DFT results

Nb/N co-substituted polar orthorhombic HfO2, Nb at 12.5% of the cation sublattice and N at 6.25% of the anion sublattice, zero pressure, one Hf28Nb4O60N4 SQS by r2SCAN+rVV10 → average QTAIM atomic charge of Nb 2.76 e, average QTAIM atomic charge of Hf 2.72 e, average QTAIM atomic charge of O -1.35 e, average QTAIM atomic charge of N -1.56 e